DFT results

formula  case  theory  remark  result
oxygen vacancy in amorphous Ga–Zn–O (Ga:Zn = 1:1)  mean over 3 sites with 1 Ga + 2 Zn around the O site  HSE06  a learned potential made the glass; not checked against measurements  lowest single-step vacancy migration energy, charge state +2 0.58 eV
interstitial F in amorphous Ga-Zn oxide (Ga:Zn = 1:2)  mean over sites  DD-PBE0  a learned potential made the glass; not checked against measurements; a lower hop is often missed; one hop doesn't show how mobile it is  lowest energy barrier for one F jump between sites at charge state -1 0.90 eV
a-InGaZnO4:F_i  mean over sites  HSE06 (relaxed in HSE06)  a learned potential made the glass; not checked against measurements; a lower hop is often missed; one hop doesn't show how mobile it is  lowest energy barrier for one F jump between sites at charge state -1 1.08 eV
H atom trapped in an O vacancy in amorphous In-Ga-Sn-Zn oxide (In:Ga:Sn:Zn = 2:1:1:2)  mean over sites  HISS  a learned potential made the glass; not checked against measurements; in r2SCAN it would probably ionise first at some sites  lowest single-hop barrier from metal-bound H to hydroxyl, charge state +1 1.51 eV